Calculated properties

RhCo (No. 187); PET-OMat-S (machine-learned potential) (remark: without LO-TO splitting); highest phonon wavenumber at q = 0 (without LO–TO splitting) 256 1/cm
Ti₃NbSi₈ (No. 8); PET-OMat-S (machine-learned potential) (remark: without LO-TO splitting); highest phonon wavenumber at q = 0 (without LO–TO splitting) 443 1/cm
VTi₃Si₃Ge (No. 6); PET-OMat-S (machine-learned potential) (remark: without LO-TO splitting); highest phonon wavenumber at q = 0 (without LO–TO splitting) 444 1/cm
Li₄HfCO₆ (No. 5); MACE-MPA-0 (machine-learned potential) (remark: without LO-TO splitting); highest phonon wavenumber at q = 0 (without LO–TO splitting) 1461 1/cm